According to PBE+D3(BJ), the (0001) surface plane of Ga₃NO₃ (space group P6₃/m, No. 176) (slab thickness = 7.8 Å) has an ionisation energy of 5.3 eV.
At the rev-vdW-DF2 level, the (100) surface plane of hafnium(IV) oxide (space group P4₂/nmc, No. 137) (slab thickness = 7.1 Å) shows an ionisation energy of 6.1 eV.
According to PBE0@PBE, a 2D sheet of HfSSe (space group P3̄m1, No. 164) (1 ML) has an ionisation energy of 6.5 eV.
According to PBE, a 2D sheet of Sn₃S₂Se₃Te has an ionisation energy of 5.4 eV.